DFT results

At the HSE06 level, a neutral Ba-on-Rh antisite (5-fold site) in BaRh6Ge4 (space group P-6m2) (33-atom cell, from the pure elements) (remark: doubtful: it includes the strain energy of another functional's geometry) shows a defect formation enthalpy ΔH_f of 4.80 eV.
According to r2SCAN+rVV10, a neutral tin-on-sulfur antisite (Sn_S) (site 1 of 3) in Sn3GeS3Se5 (space group P3m1) (48-atom supercell, referenced to the pure elements) has a defect formation enthalpy ΔH_f of -0.12 eV.
At the r²SCAN level, a neutral C vacancy (next to 3 Nb and 3 Ta) in Ta3Nb2TiC6 (space group P-1) (24-atom cell, from the pure elements) shows a defect formation enthalpy ΔH_f of 0.59 eV.
At the PET-OMat-S (machine-learned potential) level, a neutral tellurium-site vacancy (V_Te) in W3MoS6Te2 (space group P-6m2) (36-atom supercell, referenced to the pure elements) (remark: doubtful: it includes the strain energy of another functional's geometry) shows a defect formation enthalpy ΔH_f of 1.03 eV.